DFT results

Crystal & Space group & Theory & Remark & Result \\
\hline
RbAgTl2BrCl3 & Pm & RS-DDH & - & calculated direct band gap 4.576 eV \\
BaSrBiF & No. 129 & DFT-PBEsol & doubtful & average ε∞ 7.799; static refractive index n(0) averaged over directions 2.793 \\